| formula | space group | case | functional | formation energy [eV/atom] |
|---|---|---|---|---|
| CuF6Zr | P-1 | - | SevenNet-l3i5 (machine-learned potential) | -2.89 |
| Ca5Ir2MgO12 | P1 | - | SevenNet-l3i5 (machine-learned potential) | -2.08 |
| MgHgZn2TeSe3 | Cm | Cm order with 50% unlike pairs | PBEsol | -0.61 |
| BaCu2F2Se2Sr | P4mm | - | SevenNet-l3i5 (machine-learned potential) | -2.04 |